Computed values

When one impact of a neutral 50 eV Ar atom on H-saturated Si(111) (one H per top Si) after 5.2 nm⁻² of exchange, F replacing H (along the normal, straight-in line passing 1.28 Å from F (z = +1.6 Å) and 1.25 Å from Si (z = −0.1 Å), z from the top, slab at 0 K) is calculated with r2SCAN molecular dynamics (remark: one trajectory, not a mean), the largest recoil energy imparted to any one hydrogen atom of the target is 0.33 eV.
We ran r2SCAN+rVV10 on the band of the Hf-H stretch of HfH bonded to two Cl and two O (one mode per cell) at the reacting site after the step O-HfCl3* + H2 → O-HfHCl2* + HCl (earlier: HfCl4 binds at O-H and loses Cl as HCl) on (101) surface of α-cristobalite SiO<sub>2</sub> with 4.9 Q³ silanols/nm² (computational cell 1.6 nm² in area) (remark: the product may have lower forms) and found that its average bond length for the stretching mode is 1.843 Å and its bond-projected interatomic force constant in Cartesian coordinates is 10.5 eV/Å².
When an O atom (bonded to 1 In, 2 Ga and 1 Zn; 2.46 Å from the defect) at an O vacancy holding one H (charge -1; as H on metal; the missing O was bonded to 2 In, 1 Ga and 1 Zn; nearest metals Zn at 1.8 Å, Ga at 2.0 Å, In at 2.2 Å, In at 2.6 Å and In at 3.3 Å) in amorphous In-Ga-Zn-O (In:Ga:Zn = 3:2:1) is calculated with HSE06 on r2SCAN geometries (remark: such values missed their lab check; a learned potential made the glass; it may ionize in a larger cell; metals trap two of the electrons, and in HSE06 such forms are almost never as stable as charge +1; includes a lasting rearrangement of the glass), the ¹⁷O NMR quadrupolar coupling parameter C_Q is 3.30 MHz.
When a Zn atom (bonded to 4 O; 3.87 Å from the defect) at an O vacancy (charge 0; the missing O was bonded to 4 Zn; nearest metals Zn at 1.5 Å, Zn at 1.7 Å, Zn at 2.4 Å, Zn at 2.9 Å and Zn at 3.0 Å) in a-GaZnO (Ga:Zn = 1:5) is calculated with r2SCAN meta-GGA (remark: not checked against measurements; a learned potential made the glass; includes a lasting rearrangement of the glass; with the core hole its sign may differ), the initial-state Zn 1s core-level binding energy shift relative to the Zn average in the defect-free film is 0.40 eV and the initial-state chemical shift of the Zn 1s XPS binding energy from the same atom's defect-free value is 0.10 eV.